Simulation summary

When an unsupported nanowire of diameter 1.25 nm with its axis along [0001], made of Al3 Pd2 in P-3m1, No. 164 (40 atoms per repeat, as Al24Pd16, 300 K, current along the wire) is calculated with RPBE on rescaled r2SCAN geometries (remark: not checked against measurements), the ballistic conductance Gb is 7.87 G₀, the ballistic conductance per unit cross-sectional area is 0.481 ×10¹⁵ S/m², the specific ballistic conductance (G/A) divided by its bulk value is 1.06 and the bulk-normalized conductivity (CRTA, same τ as bulk) is 0.745.
When an unsupported nanowire of diameter 0.8 nm with its axis along [110], made of diplatinum silicide in I4/mmm, No. 139 (18 atoms per repeat, as Pt12Si6, 300 K, current along the wire) is calculated with PBEsol on rescaled r2SCAN geometries (remark: not checked against measurements), the G_ball (ΔEF = -0.2 eV) is 3.02 G₀, the G_ball (ΔEF = -0.1 eV) is 1.54 G₀, the G_ball (ΔEF = +0.1 eV) is 2.05 G₀ and the G_ball (ΔEF = +0.2 eV) is 2.48 G₀.